Q: What does rev-vdW-DF2 give for the (11-20) surface of TaSiC2 in R3m (9.6 Å film)?
A: The work function Φ is 4.28 eV.

Q: What does r²SCAN give for the Sn(Ga) defect in monoclinic InGaO₃ in C2/m (1 of 6 replaced) (remark: doubtful: it includes the strain energy of another functional's geometry)?
A: The substitution energy is 2.40 eV.

Task: estimate the PET-OMat-S (machine-learned potential) result for ordered ZnSe₀.₂Te₀.₈ in Imm2.
Answer: lowest zone-center optical phonon frequency (negative if imaginary) 39.54 1/cm

Task: estimate the PET-OMAD-S (machine-learned potential) result for In₆AsP₂Sb₃ in P31m.
Answer: volume per atom 30.3 Å³ per atom

Q: What does PET-OMAD-S (machine-learned potential) give for the Pt(Ag) defect in Heusler LiAg₂Sn (1 of 16 replaced)?
A: The substitution energy is -0.65 eV.

Task: estimate the PET-OMat-S (machine-learned potential) result for the As(S) defect in BaNa₂S₂ in P3̄m1 (1 of 12 replaced).
Answer: substitution energy 2.91 eV

Q: What does GGA-PBE give for the (112̄0) face of GaAlNP in P3m1 (3.5 Å thick film)?
A: The E_vac − E_CBM is 3.11 eV.

Task: estimate the GGA-PBEsol result for the (0 1 0) face of CaPbF₄ in P2₁/m (5.6 Å thick film).
Answer: surface energy γ 0.50 J/m2